Calculated properties

Electrons as charge carriers in Mg2Si2AsP3 (C2, No. 5) was studied in r2SCAN + SOC, where its highest power factor normalised by the relaxation time at 300 K equals 5.2 ×10¹⁰ W/(m K² s), its highest power factor normalised by the relaxation time at 600 K equals 19 ×10¹⁰ W/(m K² s) and its highest power factor normalised by the relaxation time at 900 K equals 38 ×10¹⁰ W/(m K² s).